DFT results

Crystal; System; Theory; Remark; Quadrupole coupling C_Q of ¹⁷O [MHz]
non-crystalline InGaZnO4; "O atom (bonded to 2 In, 1 Ga and 1 Zn; 2.61 Å from the defect) at an O vacancy holding two H (charge 0; as two H on metals; the missing O was bonded to 2 Ga and 1 Zn; nearest metals Ga at 1.9 Å, Zn at 2.1 Å, Ga at 2.5 Å, Ga at 3.1 Å and Zn at 3.4 Å)"; HSE06 on r²SCAN geometries; "such values missed their lab check; a learned potential made the glass"; 2.09